Computed values

When the reaction Mg(TMEDA)* + 2 F* → Mg vacancy + MgF2(TMEDA)(g) (TMEDA = tetramethylethylenediamine) at a top Mg atom (originally bonded to 5 F) on MgF<sub>2</sub> (110) (1.58 nm² surface cell) is calculated with RPBE//r²SCAN+rVV10 (remark: not checked against measurements), the desorption energy of the etch product is 2.90 eV. When the reaction Al(SCH3)2* + F* → AlF(SCH3)2(g) at the added Al atom (originally bonded to 5 F) on α-AlF3(01-12) with one added AlF3 unit (1.92 nm² cell) is calculated with HSE06-D3(BJ)//r²SCAN+rVV10 (remark: not checked against measurements), the desorption energy of the etch product is 3.72 eV.